DFT results

Formula & Case & Method & Remark & Result \\
\hline
amorphous Ga2O3 & O atom (bonded to 3 Ga at 1.88 to 1.94 Å), defect-free, quenched sample 2 & HSE06 on r2SCAN geometries & such values missed their lab check; a learned potential made the glass & quadrupole coupling C_Q of ¹⁷O 5.61 MHz \\
reduced-density amorphous InGaZnO4 (ρ = 5.53 g cm⁻³) & O atom (bonded to 1 In, 1 Ga and 1 Zn; 3.42 Å from the defect) at an O vacancy (charge +2; the missing O was bonded to 2 In and 1 Ga; nearest metals In at 2.2 Å, Ga at 2.3 Å, In at 2.4 Å, In at 3.3 Å and Ga at 3.6 Å) & LAK on r2SCAN geometries & such values missed their lab check; a learned potential made the glass & quadrupole coupling C_Q of ¹⁷O 5.02 MHz \\
amorphous indium-gallium oxide (1:1 In:Ga) & O atom (bonded to 3 In and 1 Ga; 3.70 Å from the defect) at interstitial H (charge +1; as a hydroxyl; nearest metals Ga at 2.4 Å, Ga at 2.5 Å, In at 2.5 Å, In at 2.6 Å and Ga at 3.1 Å) & r2SCAN meta-GGA & such values missed their lab check; a learned potential made the glass & quadrupole coupling C_Q of ¹⁷O 1.93 MHz; field-gradient asymmetry η 0.64 \\
amorphous In-Ga-Zn-O (In:Ga:Zn = 4:2:3) & O atom (bonded to 3 In; 3.04 Å from the defect) at interstitial H (charge -1; as a hydroxyl; nearest metals In at 2.6 Å, In at 2.7 Å, In at 3.0 Å, Zn at 3.0 Å and In at 3.2 Å) & LAK on r2SCAN geometries & such values missed their lab check; a learned potential made the glass; metals trap two of the electrons, and in HSE06 such forms are almost never as stable as charge +1 & quadrupole coupling C_Q of ¹⁷O 5.19 MHz \\
amorphous indium-zinc oxide (1:1 In:Zn) & O atom (bonded to 2 In and 2 Zn at 2.00 to 2.32 Å), sample 2, generated by quenching, no defect introduced & LAK on r2SCAN geometries & such values missed their lab check; a learned potential made the glass & quadrupole coupling C_Q of ¹⁷O -2.39 MHz \\
amorphous In-Ga-Zn-O (In:Ga:Zn = 1:1:2) & O atom (bonded to 2 Ga and 1 Zn; 2.63 Å from the defect) at interstitial H (charge +1; as a hydroxyl; nearest metals Zn at 2.3 Å, In at 2.6 Å, In at 2.8 Å, Ga at 2.8 Å and Zn at 3.3 Å) & HSE06 on r2SCAN geometries & such values missed their lab check; a learned potential made the glass & quadrupole coupling C_Q of ¹⁷O 5.04 MHz \\
amorphous In-Ga-Zn oxide (In:Ga:Zn = 3:1:1) & O atom (bonded to 1 In, 1 Ga and 2 Zn at 1.87 to 2.31 Å), defect-free, quenched sample 3 & LAK on r2SCAN geometries & such values missed their lab check; a learned potential made the glass & quadrupole coupling C_Q of ¹⁷O 3.25 MHz \\
amorphous In-Ga-Zn-O (In:Ga:Zn = 2:3:1) & O atom (bonded to 3 Ga; 3.57 Å from the defect) at an O vacancy (charge +2; the missing O was bonded to 1 In, 2 Ga and 1 Zn; nearest metals Ga at 1.9 Å, Ga at 2.2 Å, Zn at 2.3 Å, In at 2.7 Å and Ga at 3.0 Å) & r2SCAN meta-GGA & such values missed their lab check; a learned potential made the glass & quadrupole coupling C_Q of ¹⁷O 5.29 MHz; field-gradient asymmetry η 0.77 \\